Calculated properties

compound	space group	system	functional	remark	result
ScAl2P3	P-6m2	Se substituting for P (next to 6 Al), 1 in 12	DFT (PBE)	doubtful: the average over energy may be far from the value at the Fermi level itself, and can even change the other way	electronic density of states near the Fermi level (within about 0.4 eV) 0.213 states/eV per atom
tetragonal HfO₂	-	(100) surface plane, 8.9 Å thick film	LAK	-	E_vac − E_VBM 5.39 eV
SiCO₄	C222₁	-	DFT (r2SCAN)	-	electron band mass 0.55 m_0
In₃GaSe₂S₂	P3m1	-	DFT-LDA	-	computed maximum gap around the Fermi energy 0.421 eV; computed occupied-unoccupied gap 0.421 eV